According to r2SCAN, PtCu4Si (C2/m) has a reflectivity at 450 nm of 46 %, a reflectivity at 550 nm of 59 %, a reflectivity at 633 nm of 66 % and a reflectivity at 650 nm of 67 %.
At the r2SCAN level, Y3MgAg4 (P4/mmm) shows a reflectivity at 450 nm of 43 %, a reflectivity at 550 nm of 39 %, a reflectivity at 633 nm of 51 % and a reflectivity at 650 nm of 58 %.
At the r2SCAN level, YMg3Pt12 (P4/mmm) shows a reflectivity at 450 nm of 65 %, a reflectivity at 550 nm of 64 %, a reflectivity at 633 nm of 56 % and a reflectivity at 650 nm of 55 %.
According to r2SCAN, Ca3Y4S8 (C2/m) has a reflectivity at 450 nm of 12 %, a reflectivity at 550 nm of 8 %, a reflectivity at 633 nm of 4 % and a reflectivity at 650 nm of 3 %.